Computed values

AsHS2 (space group Pna21), (110) surface; PBEsol; surface energy: 0.1 J/m²
Ga2Co3Mn3(10-17) surface (space group R3m, no. 160); r2SCAN; surface energy: 2.2 J/m²
TeF6 (space group Pnma), (101) surface; r2SCAN+rVV10; surface energy: 0.1 J/m²
Ti2Cu3 (space group P4/nmm), (100) surface; r2SCAN+rVV10; surface energy: 2.5 J/m²
ordered CuGa0.5Al0.5Te2(100) surface (space group I-4, no. 82); r2SCAN+rVV10; surface energy: 0.9 J/m²
KCsTe(103) surface (space group P4/nmm, no. 129); r2SCAN+rVV10; surface energy: 0.3 J/m²
sodium metaaluminate(110) surface (space group Pna21, no. 33); r2SCAN (remark: may be polar); surface energy: 1.5 J/m²
CrB-type AlZr(112) surface; r2SCAN+rVV10; surface energy: 2.1 J/m²